First-principles data

Calculations on the (110) surface of Mn8Si [I4/mmm] (10.4 Å film) with GGA-PBEsol (remark: doubtful) yield a computed band gap of 0.00 eV.
Calculations on the (101) CuNi₃Fe₂ surface [P4/mmm, tetragonal] (12.1 Å thick film) with r2SCAN+rVV10 yield a computed band gap of 0.00 eV.
Calculations on the (010) surface of Sc6BiSe3 [P21/m] (7.7 Å film) with HSE yield a computed band gap of 0.00 eV.
With r²SCAN, we obtain for Ni₃PdZr₃P₄ [Pm, monoclinic] a computed band gap of 0.00 eV.
Calculations on the (110) Zn₂Lu surface [Imma, orthorhombic] (3.7 Å thick film) with r²SCAN yield a computed band gap of 0.00 eV.
With HSE06+D3, we obtain for a sheet of TiP2O6F2 [P-3m1] (3 layers) a computed band gap of 4.14 eV.
With HSE, we obtain for SnPtS [Pca2₁, orthorhombic] a computed band gap of 1.05 eV.
With sX-LDA, we obtain for the (010) surface of FrSeO2F [P21/m] (9.9 Å film) a computed band gap of 4.73 eV.